Computed values

At the HSE06+D3 level, Be2CuGaTe4 in No. 121 shows a volume of 23.7 Å3/atom. At the r²SCAN+rVV10 level, the As3In4Te (1 0 2) surface in No. 121 shows a WF of 4.07 eV. At the r2SCAN level, the ordered AlSb0.125P0.875 (3 1 1) surface in No. 216 shows a γ_surf of 1.17 J m-2. At the time-dependent r²SCAN level, GeSi7 in P-43m shows a main peak position of the TDDFT energy-loss function of 16.9 eV. According to r²SCAN+D4, Al2H4O9Si2 in No. 1 has a net magnetization of 0.00 Bohr magnetons per atom. According to anisotropic Eliashberg theory in r²SCAN, L12 titanium trialuminide in No. 221 has an anisotropic Migdal–Eliashberg critical temperature Tc (r²SCAN, SOC-corrected where applicable) of 0.2 K. At the r2SCAN level, the Cu4HoNi (11-21) surface in No. 187 (ISPIN = 1) shows a γ_surf of 1.65 J m-2. According to r2SCAN, AlNOZn in No. 29 (temperature: 300) has a max. principal κL (300 K, BTE, r2SCAN) of 31.60 W/m-K, an isotopically pure average lattice thermal conductivity at 300 K (r2SCAN, BTE) of 29.06 W/m-K, a proportion of heat-carrying phonon scattering due to four-phonon interactions in an r2SCAN BTE calculation at 300 K of 4.8 %, a κ-weighted median phonon MFP (r2SCAN, BTE, 300 K) of 298.6 nm, a lattice thermal conductivity κa at 300 K from r2SCAN BTE calculations of 28.08 W/m-K and a lattice thermal conductivity along the b axis at 300 K (BTE, r2SCAN) of 23.84 W/m-K.